DFT results

Crystal & Space group & Case & Theory & Result \\
\hline
La2 O3 Y1 & P$\bar{3}$m1 & -2.4% isotropic strain within the (0001) plane & HSE06 hybrid DFT & D(E) averaged from about 0.2 eV below to about 0.2 eV above E$_{F}$ 0.380 states/eV per atom; total energy per atom referenced to zero strain 9.613 meV atom⁻¹; average in-plane normal stress (+ tensile, − compressive) -4.437 GPa \\
Ga1 In1 Te1 & P3m1 & uniaxial ε_[0001] = +2%, ε$_{⊥}$ = 0 & HSE06 hybrid DFT & D(E) averaged from about 0.2 eV below to about 0.2 eV above E$_{F}$ 0.234 states/eV per atom; mean carrier speed at the Fermi energy 7.592 10⁵ m/s; total energy per atom referenced to zero strain 1.316 meV atom⁻¹; uniaxial stress (tension positive) 0.682 GPa \\
N4 Ti1 W3 & P3m1 & - & DFT (PBEsol) & D(E) averaged from about 0.2 eV below to about 0.2 eV above E$_{F}$ 0.486 states/eV per atom \\
Cu2 Mg1 Zn1 & Cmmm & lattice parameters set to MgPd$_{2}$Zn values & HSE06 hybrid DFT & D(E) averaged from about 0.2 eV below to about 0.2 eV above E$_{F}$ 0.221 states/eV per atom; mean carrier speed at the Fermi energy 13.78 10⁵ m/s \\